DFT results

Q: What does PBEsol+DMFT give for tetragonal SrCo2Sb2 (#139)?
A: The largest long-lived d-shell local moment in the paramagnetic state is 0.513 μB, the max. d-shell μ_inst is 1.434 μB and the mass enhancement m*/m is 1.865.

Q: What does PBEsol+DMFT give for monoclinic Co2PtCu2 (#12)?
A: The largest long-lived d-shell local moment in the paramagnetic state is 1.268 μB and the max. d-shell μ_inst is 1.756 μB.

Q: What does PBEsol+DMFT give for hexagonal Cr4AlGeC2(11-20) (#187) (4.3 Å thick)?
A: The largest long-lived d-shell local moment in the paramagnetic state is 2.942 μB and the max. d-shell μ_inst is 3.292 μB.

Q: What does PBEsol+DMFT give for hexagonal Zr2MoB6(10-10) (#191) (4.6 Å thick)?
A: The largest long-lived d-shell local moment in the paramagnetic state is 0.119 μB, the max. d-shell μ_inst is 1.720 μB and the mass enhancement m*/m is 1.037.

Task: estimate the PBEsol+DMFT result for rhombohedral MnCN2 (#166).
Answer: largest long-lived d-shell local moment in the paramagnetic state 4.765 μB and max. d-shell μ_inst 4.790 μB

Task: estimate the PBEsol+DMFT result for F_N in hexagonal Nb2WCN2 (#187) (1/8 substitution).
Answer: largest long-lived d-shell local moment in the paramagnetic state 0.095 μB and max. d-shell μ_inst 1.627 μB

Q: What does PBEsol+DMFT give for orthorhombic RuCoCu2Al5(0 1 0) (#44) (6.2 Å thick)?
A: The largest long-lived d-shell local moment in the paramagnetic state is 0.474 μB, the max. d-shell μ_inst is 1.501 μB and the mass enhancement m*/m is 1.332.

Task: estimate the PBEsol+DMFT result for the (001) surface of PtNi2 (I41/amd) (16.5 Å film).
Answer: largest long-lived d-shell local moment in the paramagnetic state 0.622 μB, max. d-shell μ_inst 1.070 μB and mass enhancement m*/m 2.101

Q: What does PBEsol+DMFT give for orthorhombic Ru5CoAl6 (#65)?
A: The largest long-lived d-shell local moment in the paramagnetic state is 0.211 μB, the max. d-shell μ_inst is 1.399 μB and the mass enhancement m*/m is 1.243.

Q: What does PBEsol+DMFT give for Pd substituting for Al in NiAl2O4 (I41/amd) (1 in 8)?
A: The largest long-lived d-shell local moment in the paramagnetic state is 1.905 μB and the max. d-shell μ_inst is 1.935 μB.

Task: estimate the PBEsol+DMFT result for Ba2CuZnO4 (P4/mmm).
Answer: largest long-lived d-shell local moment in the paramagnetic state 0.578 μB and max. d-shell μ_inst 0.876 μB

Task: estimate the PBEsol+DMFT result for Ti substituting for Cr in MnZnCr4S8 (I-4m2) (1 in 8).
Answer: largest long-lived d-shell local moment in the paramagnetic state 4.697 μB and max. d-shell μ_inst 4.731 μB

Task: estimate the PBEsol+DMFT result for orthorhombic SrMn2Si2 (#69).
Answer: largest long-lived d-shell local moment in the paramagnetic state 3.295 μB and max. d-shell μ_inst 3.495 μB

Task: estimate the PBEsol+DMFT result for tetragonal Co2Ni3(1 1 0) (#139) (6.9 Å thick).
Answer: largest long-lived d-shell local moment in the paramagnetic state 1.639 μB and max. d-shell μ_inst 1.872 μB

Task: estimate the PBEsol+DMFT result for a neutral O vacancy in AgMnO2 (C2/m) (36-atom cell) (remark: not the ground state).
Answer: largest long-lived d-shell local moment in the paramagnetic state 4.532 μB and max. d-shell μ_inst 4.587 μB

Task: estimate the PBEsol+DMFT result for TiV2Se6 (C2/m).
Answer: largest long-lived d-shell local moment in the paramagnetic state 0.812 μB, max. d-shell μ_inst 1.978 μB and mass enhancement m*/m 1.747

Task: estimate the PBEsol+DMFT result for P_B in orthorhombic CrB4 (#71) (1/24 substitution).
Answer: largest long-lived d-shell local moment in the paramagnetic state 0.092 μB and max. d-shell μ_inst 1.802 μB

Q: What does PBEsol+DMFT give for tetragonal FeIr3AgRh11 (#123)?
A: The largest long-lived d-shell local moment in the paramagnetic state is 2.777 μB and the max. d-shell μ_inst is 2.937 μB.

Task: estimate the PBEsol+DMFT result for tetragonal Fe6GeSi (#123).
Answer: largest long-lived d-shell local moment in the paramagnetic state 1.464 μB and max. d-shell μ_inst 2.151 μB

Task: estimate the PBEsol+DMFT result for V_Cr× in a sheet of LiCrBr4 (periodic cell with 36 atoms).
Answer: largest long-lived d-shell local moment in the paramagnetic state 3.206 μB and max. d-shell μ_inst 3.388 μB

Q: What does PBEsol+DMFT give for a thin (100)-oriented layer of Rh4Ni5 (≈8-Å-thick layer, film plane {110} in the underlying cubic frame, outermost Ni exchanged for Pt)?
A: The largest long-lived d-shell local moment in the paramagnetic state is 0.340 μB, the max. d-shell μ_inst is 1.300 μB and the mass enhancement m*/m is 1.609.

Task: estimate the PBEsol+DMFT result for Y_Sr in monoclinic BaSrTiS4 (#11) (1/4 substitution).
Answer: largest long-lived d-shell local moment in the paramagnetic state 0.517 μB and max. d-shell μ_inst 1.506 μB

Q: What does PBEsol+DMFT give for orthorhombic Ir3CoSi2(1 1 0) (#26) (6.9 Å thick)?
A: The largest long-lived d-shell local moment in the paramagnetic state is 0.681 μB, the max. d-shell μ_inst is 1.537 μB and the mass enhancement m*/m is 1.476.

Q: What does PBEsol+DMFT give for Hf5Fe4Al (P4/mmm)?
A: The largest long-lived d-shell local moment in the paramagnetic state is 0.487 μB and the max. d-shell μ_inst is 1.720 μB.

Q: What does PBEsol+DMFT give for Co_S (site 1 of 3) in monoclinic ZrS3 (#11) (1/24 substitution)?
A: The largest long-lived d-shell local moment in the paramagnetic state is 1.703 μB and the max. d-shell μ_inst is 1.964 μB.

Q: What does PBEsol+DMFT give for a neutral H interstitial in NbTi5O12 (C2/m) (36-atom cell) (remark: doubtful: the result may have an error that comes from the set-up or the analysis)?
A: The largest long-lived d-shell local moment in the paramagnetic state is 0.151 μB and the max. d-shell μ_inst is 1.372 μB.

Q: What does PBEsol+DMFT give for trigonal Fe2Al (#164)?
A: The largest long-lived d-shell local moment in the paramagnetic state is 1.570 μB and the max. d-shell μ_inst is 2.192 μB.

Task: estimate the PBEsol+DMFT result for Ir2RhAl3 (P4/mmm).
Answer: largest long-lived d-shell local moment in the paramagnetic state 0.069 μB and max. d-shell μ_inst 1.107 μB

Q: What does PBEsol+DMFT give for tetragonal SmMnSi (#129)?
A: The largest long-lived d-shell local moment in the paramagnetic state is 1.887 μB and the max. d-shell μ_inst is 2.604 μB.

Task: estimate the PBEsol+DMFT result for Hf_Cr× (site 1 of 3) in trigonal CrHfCN (#156) (periodic cell with 48 atoms).
Answer: largest long-lived d-shell local moment in the paramagnetic state 2.573 μB and max. d-shell μ_inst 2.939 μB

Q: What does PBEsol+DMFT give for Os_Fe in tetragonal MnFePt4Ga2 (#123) (1/4 substitution)?
A: The largest long-lived d-shell local moment in the paramagnetic state is 3.887 μB and the max. d-shell μ_inst is 3.991 μB.

Task: estimate the PBEsol+DMFT result for monoclinic MgMnBi2S4Br2(1 0 0) (#12) (12.5 Å thick) (remark: not the ground state).
Answer: largest long-lived d-shell local moment in the paramagnetic state 4.814 μB and max. d-shell μ_inst 4.833 μB